the aqueous etch step in which H3PO4 breaks the Si-O bond in borosilicate glass modeled as the cluster Si(OH)3-OB(OH)3⁻ (3 further explicit waters, etchant at 1 mol/L, associative path) was studied in LC-ωPBE-D3(BJ)/SMD//B3LYP-D4 (remark: this method missed its lab check; the change with temperature is unreliable), where its lg(k/s⁻¹) per bond from Eyring theory at 80 °C and c(etchant) = 1 mol/L equals 4.1 and its lg(k/s⁻¹) per bond from Eyring theory at 160 °C and c(etchant) = 1 mol/L equals 3.5.

Within LAK ΔSCF on r²SCAN geometries, an O atom (of a hydroxyl; neighbours Ga at 1.96 Å (which has 3 O), Zn at 1.99 Å (4 O), In at 2.30 Å (5 O); H at 1.035 Å; 1.04 Å from the defect) at an O vacancy holding two H (charge +2; as one H on metal and a hydroxyl; the missing O was bonded to 2 In and 2 Ga; nearest metals Ga at 1.8 Å, Ga at 2.2 Å, In at 2.4 Å, In at 2.5 Å and Zn at 3.5 Å) in amorphous 4:2:3 indium-gallium-zinc oxide (remark: a learned potential made the glass; without the cell's charged background, about 0.2 eV higher per unit of positive charge) is found to have a ΔEB(O 1s) with respect to the pristine-film O average of 2.01 eV.

splitting of chemisorbed CH3NCH2 into adsorbed CH3NCH and a hydrogen adatom on Si-terminated NbSi2(10-12) was studied in harmonic transition-state theory on RPBE//rev-vdW-DF2, where its log10(k1/s⁻¹), forward step, T = 200 °C equals 6.3, its log10(k1/s⁻¹), forward step, T = 300 °C equals 7.5, its log10(k1/s⁻¹), forward step, T = 400 °C equals 8.4, its log10 of the reverse rate constant in s⁻¹ at 300 °C, per site at unit coverages equals 6.4 and its log₁₀ of the surface reaction probability per collision from the gas phase at 300 °C equals -3.8.

An O atom (bonded to 2 In and 1 Zn; 2.08 Å from the defect) at an O vacancy holding one H (charge -1; as H on metal; the missing O was bonded to 1 In and 2 Zn; nearest metals In at 1.7 Å, Zn at 1.8 Å, Zn at 1.9 Å, Zn at 2.5 Å and Zn at 3.2 Å) in low-density a-InGaZnO4 model with ρ = 5.24 g·cm⁻³ was studied in r2SCAN (remark: not checked against measurements; a learned potential made the glass; metals trap two of the electrons, and in HSE06 such forms are almost never as stable as charge +1; without the cell's charged background, about 0.2 eV higher per unit of positive charge; with the core hole its sign may differ), where its initial-state contribution to the O 1s binding energy shift from the average over O atoms in the defect-free film equals -0.70 eV and its O 1s BE shift (initial state only, same atom, defective minus pristine) equals 0.14 eV.

Ga replacing In in bixbyite In2O3 (charge +1, spin 1/2, on the In site with 6 O at a mean 2.18 Å, about C1 symmetry, nucleus: In with 5 O at 2.09 to 2.19 Å, 2.54 Å from the atom with the most spin) was studied in DD-PBE0 on HSE06 geometries (remark: the isotropic part lacks core polarization), where its Fermi contact hyperfine parameter a of ¹¹⁵In equals -219 MHz and its anisotropic ¹¹⁵In hyperfine interaction constant b (A∥ = a + 2b) equals -2.33 MHz.

Within LAK on r²SCAN geometries, a Zn atom (bonded to 5 O; 3.90 Å from the defect) at an O vacancy (charge +2; the missing O was bonded to 2 In and 2 Zn; nearest metals In at 1.8 Å, Zn at 2.2 Å, Zn at 2.5 Å, In at 2.9 Å and Zn at 3.2 Å) in amorphous In-Zn oxide (In:Zn = 1:5) (remark: such values missed their lab check; a learned potential made the glass) is found to have a nuclear quadrupole coupling constant C_Q of ⁶⁷Zn of -17.3 MHz.

Within scalar-relativistic r²SCAN, the isolated neutral S–Ru diatomic system (lowest electronic state found, spin-unrestricted) (remark: spin-contaminated, so the true ground state's may differ) is found to have a N↑ − N↓ at 0.3 Å separation of 2.

Within r²SCAN+rVV10, one Kr atom in hybrid organosilica glass (SiCOH) with CH2 substituted for one in four bridging oxygens (simulation cell Si32C16O48H32) (at one cell's bottleneck, in a ring of 8 Si, 2 C and 6 O atoms, centred 1.7 Å from the nearest atom of the undisturbed glass, closest contact Kr to H 2.77 Å) (remark: the glass is a bond-switching model) is found to have a hop length of 7.6 Å, a net displacement of the most displaced host atom in the barrier-crossing event of 0.2 Å, a single-hop migration barrier from the shallower site (coarser settings) of 0.93 eV and a saddle-point energy of that single hop relative to its lower-energy endpoint (lower-precision settings) of 1.16 eV.